First-principles data

PET-OMat-S (machine-learned potential) gives AuCoNi2Sn4 [#10] a modulus of rigidity (Hill average) of 36.53 GPa, a modulus of elasticity (Hill average) of 97.94 GPa, a largest normal-mode wavenumber at the simulation cell's Brillouin-zone center of 250.8 cm-1, a ΔE_mix vs. P2/m AuNi3Sn4 and P2/m AuCo3Sn4 of -5.808 meV atom⁻¹, a Voigt-Reuss-Hill Poisson ratio ν_VRH of 0.340 and a longitudinal wave velocity of the polycrystalline aggregate of 4.013 km/s. DFT-LDA gives the BeZnO2(110) surface [#122] (7.5 Å thick film) a calculated minimum direct energy gap of 2.881 eV. DFT (PBEsol) gives the Ni2In3(10-10) surface [#164] (7.5 Å thick film) an E_vac − EF of 4.38 eV. revPBE predicts that a (111) slab of vacancy-ordered double perovskite cesium hexachlorostannate(IV) (18.6 Å thick film) has a CBM depth below vacuum of 3.97 eV.